Within hybrid DFT (HSE06), orthorhombic SrHo₂O₄ (Pnma) (remark: 4f levels left out) is found to have a calculated least direct gap of 5.27 eV and a calculated band gap with spin-orbit coupling of 5.25 eV. Within r²SCAN+rVV10, tetragonal Ge₂S₅ (P-42₁c) (nonmagnetic calculation) is found to have a density of 2.88 g/cm³ and a cohesive energy of 3.64 eV/atom.